Crystal; Space group; System; Theory; Result
wurtzite GaN; P63mc; In on Ga's site next to interstitial H, charge +1, Cs symmetry; PBEsol at r2SCAN's lattice; "H–N bond length at the defect 1.047 Å; H...N separation between the hydrogen of the defect and the closest acceptor it points towards 2.207 Å"
β-Si₃N₄; -; pair made of a substitutional phosphorus impurity at the silicon site and hydrogen in an interstitial position, C1 geometry, q = -2; PBEsol at r2SCAN's lattice; "H–N bond length at the defect 1.044 Å; H...N separation between the hydrogen of the defect and the closest acceptor it points towards 1.938 Å"
BN; F-43m; interstitial H, charge +1, Cs symmetry; r2SCAN; "H–N bond length at the defect 1.004 Å; H...N separation between the hydrogen of the defect and the closest acceptor it points towards 1.735 Å; net integrated spin magnetization 0 μB"